DFT results

Calculations on V_{Ge}[0] in Zr5Ge3 (No. 193) (germanium-rich environment) with DFT (r2SCAN) yield a formation energy of 4.24 eV.
With DFT (r2SCAN), we obtain for V_{Ta}[0] in double perovskite Sr2InTaO6 (tantalum-rich environment) a formation energy of 17.40 eV.
Calculations on V_{Tb}[0] in pyrochlore Tb2Ru2O7 (terbium-rich environment) with DFT (r2SCAN) yield a formation energy of 9.23 eV.
Calculations on V_{Ca}[0] in CaLaPtGe2 (No. 12) (calcium-rich environment) with DFT (r2SCAN) yield a formation energy of 3.19 eV.
With DFT (r2SCAN), we obtain for V_{P}[0] in CoPdP (No. 129) (phosphorus-rich environment) a formation energy of 3.03 eV.
With r2SCAN+rVV10, we obtain for V_{Ag}[0] in AgHg2InTe4 (No. 121) (silver-rich environment) a formation energy of 0.37 eV.
Calculations on a neutral Ge vacancy in Fe3Ge (Pm-3m) (Ge-rich) with DFT (r2SCAN) yield a formation energy of 2.36 eV.
Calculations on V_{Cd}[0] in HgCdO2 (No. 12) (cadmium-rich environment) with DFT (r2SCAN) yield a formation energy of 5.81 eV.
Calculations on V_{Si}[0] in Ba5Si8O21 (No. 15) (Wyckoff site 8f, x = 0.19, y = 0.06, z = 0.6, Si-rich chemical potential) with DFT (r2SCAN) yield a formation energy of 12.19 eV.
With DFT (r2SCAN), we obtain for V_{Ba}[0] in cubic BaZrO3 (No. 221) (barium-rich environment) a formation energy of 9.38 eV.
With DFT (r2SCAN), we obtain for V_{Mn}[0] in CsMnO4 (No. 62) (manganese-rich environment) a formation energy of 6.34 eV.
Calculations on a neutral Ca vacancy in Ca4Bi2Te (I-42d) (Ca-rich) with r2SCAN+rVV10 yield a formation energy of 3.06 eV.
With DFT (r2SCAN), we obtain for V_{O}[0] in ScGaO3 (No. 15) (Wyckoff site 8f, x = 0.14, y = 0.42, z = 0.61, O-rich chemical potential) a formation energy of 4.81 eV.
Calculations on a neutral Gd vacancy in Gd6MoO12 (R-3) (Gd-rich) with DFT (r2SCAN) yield a formation energy of 12.45 eV.
With DFT (r2SCAN), we obtain for V_{Ga}[0] in SrPd5Ga2 (No. 71) (gallium-rich environment) a formation energy of 2.23 eV.
With r2SCAN+U, we obtain for Vac_{V}[0] in Magnéli phase V6O11 (under V-rich conditions, 2i site with fractional coordinates 0.19, 0.8, 0.06) a formation energy of 4.18 eV.
Calculations on V_{Mg}[0] in hexagonal Mg3BN3 (4f position, fractional coordinates 1/3, 2/3, 0.12, magnesium-rich environment) with DFT (r2SCAN) yield a formation energy of 5.12 eV.
Calculations on V_{Sc}[0] in ScZr4N5 (No. 87) (scandium-rich environment) with DFT (r2SCAN) yield a formation energy of 3.26 eV.
With r2SCAN+rVV10, we obtain for V_{Cd}[0] in Cd8Te7Se (No. 216) (Wyckoff position 16e at (0.13, 0.13, 0.13), Cd-rich limit) a formation energy of 2.77 eV.
Calculations on V_{Zn}[0] in Nb6Zn7 (No. 166) (under Zn-rich growth conditions, 3a site at x = 0, y = 0, z = 0) with DFT (r2SCAN) yield a formation energy of 2.33 eV.
Calculations on V_{C}[0] in B6C (No. 166) (carbon-rich environment) with DFT (r2SCAN) yield a formation energy of 1.59 eV.
Calculations on V_{Ag}[0] in Ag3P11 (No. 8) (under Ag-rich growth conditions, 2a site at x = 0.29, y = 0, z = 0.03) with DFT (r2SCAN) yield a formation energy of 0.75 eV.
With DFT (r2SCAN), we obtain for V_{Be}[0] in TiBe12 (No. 139) (under Be-rich conditions, 8i site with fractional coordinates 0.35, 0, 0) a formation energy of 1.69 eV.
Calculations on V_{Ga}[0] in L21 Ru2MnGa (gallium-rich environment) with DFT (r2SCAN) (remark: ends as Ru on Ga's site beside a vacancy of Ru) yield a formation energy of 3.73 eV.
With DFT (r2SCAN), we obtain for V_{La}[0] in LaRuSi (No. 129) (lanthanum-rich environment) a formation energy of 2.95 eV.
Calculations on a neutral Ga vacancy in Sr3GaN3 (P63/m) (Ga-rich) with DFT (r2SCAN) yield a formation energy of 3.61 eV.
With DFT (r2SCAN), we obtain for a neutral Fe vacancy in NbFeGe (Amm2) (site 4e at 0.5 0.13 0.71, Fe-rich) a formation energy of 0.95 eV.
With DFT (r2SCAN), we obtain for a neutral Tb vacancy in TbMgNi (Cmcm) (Tb-rich) (remark: ends as Ni on Tb's site beside a vacancy of Ni) a formation energy of 3.19 eV.
With DFT (r2SCAN), we obtain for V_{Mo}[0] in BaMo3Se3 (No. 176) (molybdenum-rich environment) a formation energy of -0.09 eV.
With DFT (r2SCAN), we obtain for V_{Se}[0] in Ca2P2Se6 (No. 14) (Wyckoff position 4e at (0.27, 0.7, 0.95), Se-rich limit) a formation energy of 1.11 eV.
With DFT (r2SCAN), we obtain for V_{Cd}[0] in B2 YCd (No. 221) (cadmium-rich environment) a formation energy of 1.78 eV.
Calculations on V_{Ba}[0] in BaMn2O(PO4)2 (No. 5) (barium-rich environment) with r2SCAN+U yield a formation energy of 10.45 eV.